DFT results

Crystal  Symmetry  System  Method  Remark  Result
BaRhPdSb$_{2}$  -  (100) film, around 9 Å in thickness, indices relative to the ordered structure's axes, outermost Rh exchanged for Co  r²SCAN  -  net moment 0.2 μB per atom
tetragonal ScRhAu$_{2}$  P4/mmm  Zr$_{Sc}$, 1-in-8 replacement  PBEsol  -  density of states within about 0.4 eV of the Fermi level 0.252 states/eV per atom
tetragonal Ta$_{2}$Co$_{2}$AlSb  I-42d  V$_{Co}^{0}$, periodic cell with 24 atoms  r²SCAN  -  mean outward shift of the defect site's first shell of neighbours -0.050 Å; largest shift of a host atom 0.165 Å
Y2AuCuSi2  P-6m2  Pt substituting for Cu, 1 in 4  r²SCAN  -  substitution energy -1.7 eV
ZrTi6Sn3Si  R3m  -  PBEsol  -  energy of formation -0.5 eV per atom
In$_{7}$GaSe$_{5}$S$_{3}$  -  Sn$_{In}$ (site 1 of 7) in a sheet, 1-in-14 replacement  EV93  doubtful  work function 4.0 eV
(010)-oriented orthorhombic nickel arsenic sulfide surface  Pca2$_{1}$  5.6 Å thick layer  HSE06  -  work function 4.9 eV
(11-20)-oriented rhombohedral Mg$_{2}$Cd$_{3}$SSe$_{4}$ surface  R3m  6.3 Å thick layer  HSE06  -  surface energy 0.4 J/m²
tetragonal cadmium diarsenide  I4$_{1}$22  Li$_{Cd}$, 1-in-8 replacement  LAK  doubtful: it includes the strain energy of another functional's geometry  substitution energy 0.1 eV
Cs2Li2ThSe4  C2/m  neutral Li vacancy, 27-atom cell, from the pure elements  PBEsol  -  defect formation energy 3.2 eV
(10-10)-oriented hexagonal In$_{2}$AlAs$_{3}$ surface  P6$_{3}$mc  3.6 Å thick layer  PBEsol  -  surface energy 0.5 J/m²
H2NiC2N4  Pnnm  -  r²SCAN  -  largest spin moment on one atom 1.628 μB
orthorhombic HfNb$_{2}$P  Cmcm  Zr$_{Hf}$, 1-in-6 replacement  HSE06  -  density of states within about 0.4 eV of the Fermi level 0.336 states/eV per atom
rhombohedral Al$_{4}$Zr$_{2}$C$_{5}$  R-3m  Ag$_{Zr}$, 1-in-6 replacement  r²SCAN  -  density of states within about 0.4 eV of the Fermi level 0.253 states/eV per atom
(11-20)-oriented hexagonal Co$_{2}$PdNi surface  P-6m2  5.1 Å thick layer  HSE06  doubtful: the cells may be in different spin or electronic states, so their differences needn't come from the stated change  work function 4.3 eV
orthorhombic silver thioarsenate  Pmn2$_{1}$  vanadium substituting for silver (site 2 of 2), 1-in-12 replacement  HSE06  doubtful: it includes the strain energy of another functional's geometry  substitution energy -0.9 eV